Computed values

Q: What does r²SCAN give for EuF2 [Fm-3m]?
A: The Eu magnetic moment is 6.78 Bohr magnetons.

Q: What does HSE give for C6H6BClO2 [P2_1/c]?
A: The calculated minimum vertical gap between the valence and conduction bands is 4.71 eV and the calculated fundamental gap including spin–orbit effects is 4.71 eV.